Ru<sub>2</sub>Si (No. 194) by LDA => crystallographic density D<sub>x</sub> 9.921 g cm⁻³, nearest-neighbor distance averaged over all atoms 2.460 Å, unit cell dimension a 4.120 Å, cell length c 5.244 Å, first-shell ⟨d⟩ at the Ru site 2.660 Å; vs lab value: Ru2Si (orthorhombic, Pnma): density 9.75 g/cm³
HfTa2NbSi4 (Pmm2) by PBE => crystallographic density D<sub>x</sub> 9.361 g cm⁻³, nearest-neighbor distance averaged over all atoms 2.665 Å, unit cell dimension a 3.403 Å, b lattice parameter 7.956 Å, cell length c 4.885 Å, Nb-site bond length averaged over the 12 nearest neighbours 2.910 Å